First-principles data

According to r2SCAN, Bi6Cr2O15 (space group Ccc2, No. 37) has a ⟨q_Bader⟩(Bi) of 1.99 e, a ⟨q_Bader⟩(Cr) of 2.17 e and a ⟨q_Bader⟩(O) of -1.08 e.
At the r2SCAN level, Ca8PtIn2 (space group C2/m, No. 12) shows a G of 15.8 GPa, an elastic modulus (E) of 40.2 GPa, a lateral contraction ratio ν of 0.27, a theoretical density of 3.57 g/cm3, a bulk modulus of elasticity of 29.0 GPa and a universal anisotropy index A^U of 0.67.
According to r2SCAN, Ta2NbFe9 (space group R-3m, No. 166) has an electric field gradient V_zz at Ta of 7.72 ×10²¹ V/m², a Ta quadrupolar asymmetry parameter η_Q of 0.00, a magnitude of C_Q(Ta) of 592 MHz, a highest zero-field quadrupole resonance frequency of the Ta nuclei of 127 MHz, an electric field gradient V_zz at Nb of 7.42 ×10²¹ V/m² and a Nb quadrupolar asymmetry parameter η_Q of 0.00.
According to r2SCAN, CrGeO4 (space group Cmmm, No. 65) has a ⟨μ_spin(Cr)⟩ including induced moments of 2 μB.
According to HSE06, Cs3NaZn2F8 (space group P-3m1) has a theoretical E_g (direct) of 7.36 eV and a bandgap calculated with spin–orbit coupling (SOC) of 7.34 eV.
At the r2SCAN+rVV10 shifted to the HSE06 gap level, C20H22AuF6N2O6Sb (space group P-1, No. 2) shows a direct absorption edge (α = 1 μm⁻¹) of 3.87 eV, a theoretical optical absorption onset relative to E_g of 0.00 eV, a direct absorption edge (α = 10 μm⁻¹) of 3.89 eV, a direct absorption coefficient at 589 nm of 0.00 per μm and a η_max of an ideal 0.5 μm thick solar cell (direct transitions only) of 0.1 %.
According to r2SCAN+rVV10, BaCaNi2Si2 (space group P4mm, No. 99) has an incompressibility of 31 GPa.
According to r2SCAN+rVV10, Nd2(C2O4)3·6H2O (space group P-1, No. 2) has a bulk-to-shear modulus ratio of 2.45, a longitudinal speed of sound of 4.29 km s⁻¹, a speed of sound (transverse waves) of 2.20 km s⁻¹, an average sound velocity of 2.47 km s⁻¹, a Debye characteristic temperature of 341 K and a minimum lattice thermal conductivity of 1.0 W/(m·K).
At the r2SCAN level, Ba2IrPdIn4 (space group Amm2, No. 38) shows a 5p-projected electron count per Ba site in the occupied bands of 5.9, a centroid of the occupied Ba 5p PDOS (E_F = 0) of -13.80 eV, a 5d-projected electron count per Ir site in the occupied bands of 8.3, a centroid of the occupied Ir 5d PDOS (E_F = 0) of -2.08 eV, a 4d-projected electron count per Pd site in the occupied bands of 9.4 and a centroid of the occupied Pd 4d PDOS (E_F = 0) of -3.10 eV.
At the r2SCAN level, Cu5Zn2Al2 (space group C2/m, No. 12) shows a G of 41.4 GPa, an elastic modulus (E) of 113 GPa, a lateral contraction ratio ν of 0.36, a theoretical density of 7.42 g/cm3, a bulk modulus of elasticity of 137 GPa and a universal anisotropy index A^U of 29.
At the r2SCAN level, Sr2Pd3Ga4Al (space group P-4m2) shows a C_abs/V of a small sphere in water (400–700 nm) of 30 μm²/μm³ and a C_abs/V of a small sphere in water (700–1350 nm) of 4.2 μm²/μm³.
At the r2SCAN+U level, rutile-type VF2 shows an electron band mass of 0.58 m₀.
According to r2SCAN, LiCaYS3 (space group C2/m) has a minimum Li–S interatomic distance of 2.42 Å, a minimum Y–S interatomic distance of 2.69 Å and a minimum Ca–S interatomic distance of 2.88 Å.
According to r2SCAN, Y8CP3S4 (space group R-3m, No. 166) has a C_abs/V of a small sphere in water (400–700 nm) of 11 μm²/μm³ and a C_abs/V of a small sphere in water (700–1350 nm) of 24 μm²/μm³.
According to r2SCAN, Ca2YAg3 (space group P4/mmm) has a ⟨q_Bader⟩(Ca) of 1.34 e, a ⟨q_Bader⟩(Y) of 1.60 e and a ⟨q_Bader⟩(Ag) of -1.42 e.
According to r2SCAN+rVV10, C10H12O2 (space group P-1) has an electron effective mass m_n* (density of states) of 2.4 m₀, a N_c at 300 K of 9.2e+19 cm^-3, a ΔE to next CB of 0.03 eV, an effective hole mass of 4.1 m₀, a m_h* (DOS) of 3.6 m₀ and a hole effective density of states (Nv) at 300 K of 1.7e+20 cm^-3.
According to r2SCAN+rVV10, Ta2NbTe2Se4 (space group P3m1) has a Fermi-level density of states g(E_F) in the presence of SOC of 0.48 per eV per atom.
At the r2SCAN+rVV10 level, KAs2Se4 (space group P-1, No. 2) shows a mean atomic volume of 26.7 Å³/atom.
According to r2SCAN, Cm2MoN4 (space group Fddd, No. 70) has a per-atom curium 6d orbital population (occupied states) of 1.4, a centre of the filled Cm 6d band with respect to the valence band maximum of -2.69 eV, a per-atom curium 5f orbital population (occupied states) of 7.1, a centre of the filled Cm 5f band with respect to the valence band maximum of -1.77 eV, a 4d-projected electron count per Mo site in the occupied bands of 3.8 and an occupied Mo 4d band center relative to the valence band maximum of -3.80 eV.
According to r2SCAN, Ca3Ni4Cu4 (space group I-43m) has a magnitude of C_Q(Ni) of 4.38 MHz, a highest zero-field quadrupole resonance frequency of the Ni nuclei of 2.19 MHz, an electric field gradient V_zz at Cu of -4.50 ×10²¹ V/m², a Cu quadrupolar asymmetry parameter η_Q of 0.00, a magnitude of C_Q(Cu) of 24.0 MHz and a highest zero-field quadrupole resonance frequency of the Cu nuclei of 12.0 MHz.
According to r2SCAN, Y2GeSi (space group P21/m) has an elastic constant C44 of 93.0 GPa, an elastic constant C55 of 65.7 GPa, an elastic constant C66 of 53.6 GPa, an elastic constant C15 of -11.7 GPa, an elastic constant C25 of 16.5 GPa and an elastic constant C35 of 0.2 GPa.
According to r2SCAN+rVV10, Cs2RhSe2 (space group Immm, No. 71) has a theoretical band-gap energy of 0.00 eV.
At the r2SCAN level, NiCo2Se4 (space group Fd-3m, No. 227) shows a lightness (L*) of 77, a CIELAB a* (+ red, − green) of 1, a color parameter b* of 4 and a C* value in CIELAB color space of 4.
At the r2SCAN level, Zr5Ru6Al (space group Immm, No. 71) shows an incompressibility of 195 GPa.